{"compound": "the gas-phase silylation Nb(CH3)3Cl2 + SiH4 → Nb(SiH3)(CH3)2Cl2 + CH4", "method": "ωB97M-V//ωB97X-D3(BJ)", "remark": "not checked against measurements", "activation enthalpy at 298 K (from separated reactants, singlet path) [kJ/mol]": 108.0}
{"compound": "hydroxylated (-111) surface of monoclinic HfO2 with 2.3 terminal OH/nm² and 2.3 bridging OH/nm²", "system": "band of the O-H stretch of hydrogen-bonded OH bonded to two Hf (2 modes per cell) at the reacting site before the step O-H* + SiMe3(NMe2) → O-SiMe3* + HNMe2, A_cell = 1.3 nm²", "method": "r2SCAN+rVV10", "remark": "such values missed their lab check in r2SCAN+rVV10; rough for a hydrogen-bonded group", "anharmonic wavenumber (Morse estimate) [cm-1]": 2811}